Computed values

- lutetium aluminum oxide LuAl3O6 [R3, #146], +1.6% strain along [1-100], no Poisson relaxation: r2SCAN electron band mass 0.39 m₀
- Hf2N2O [C2/c, #15], under biaxial strain of -3% in the (001) plane: rSCAN electron band mass 0.74 m₀
- pyrochlore Pb2Ta2O7 [Fd-3m]: mBJ electron band mass 0.96 m₀
- sodium cadmium tin selenide Na2CdSnSe4 [I-42m, #121]: PBEsol electron band mass 0.18 m₀
- thortveitite (scandium disilicate) [C2/m, #12]: LDA electron band mass 1.96 m₀
- Au2ZnSiS4 [I-42m], at 4 GPa: PBEsol electron band mass 0.10 m₀
- silver bismuth oxide Ag2BiO3 [Pc, #7], sheared by +2.25% between the [100] and [010] axes: PBEsol (remark: doubtful: it relaxed to a cell whose proportions differ from the given one's by over 8%) electron band mass 1.63 m₀
- cesium tantalum oxide Cs3TaO8 [I-42m, #121], under biaxial strain of -1.5% in the (110) plane: r2SCAN electron band mass 1.18 m₀
- lithium orthoantimonate [Pmn21, #31]: r2SCAN electron band mass 0.57 m₀
- B2S2Te [I41md, #109]: PBE electron band mass 0.95 m₀
- SrPbHfTiO6 [I-4, #82], under biaxial strain of +1% in the (100) plane: PBE electron band mass 0.87 m₀
- GaAlSb2 [P3m1]: r2SCAN electron band mass 0.08 m₀